DFT results

1. Be3ZnTe2S2 (space group Cmm2): hybrid DFT (HSE06) average volume per atom 19.5 Å³ per atom
2. ZnSc3N (space group R-3c, #167), (10-10)-oriented surface, 7.1 Å thin film: optB88-vdW workfunction 2.36 eV